Simulation summary

We ran r2SCAN on C1 In1 Ti2 Zr1 in P4/mmm and found that its states at the Fermi level per eV per atom of its element (Zr 4d) is 0.51, its states at the Fermi level per eV per atom of its element (Ti 3d) is 0.77, its states at the Fermi level per eV per atom of its element (In 5s) is 0.003, its states at the Fermi level per eV per atom of its element (In 5p) is 0.034 and its states at the Fermi level per eV per atom of its element (C 2p) is 0.040.
We ran r2SCAN on Au1 In1 Pd6 in C2/m and found that its electrons per atom (filled shells, In 5p) is 1.9 and its band centre from the Fermi level (filled shells, In 5p) is -3.61 eV.
When Al2 Ba1 Si2 in P-3m1 is calculated with r2SCAN, the plasma frequency is 1.31 eV, the rms Fermi velocity is 3.83 ×10⁵ m/s, the resistivity times mean free path is 116 ×10⁻¹⁶ Ω m², the lowest plasma frequency is 0.82 eV, the highest plasma frequency is 1.50 eV and the resistivity times mean free path along best axis is 92.3 ×10⁻¹⁶ Ω m².
We ran r2SCAN on Ta1 W3 in Fm-3m and found that its states at Fermi level with spin-orbit coupling is 0.38 per eV per atom and its cohesive energy with spin-orbit coupling is 7.67 eV/atom.